DFT results

rhombohedral Mn2Zr [R-3m, #166] | r2SCAN meta-GGA | electronic DOS at the Fermi energy: 0.80 per eV per atom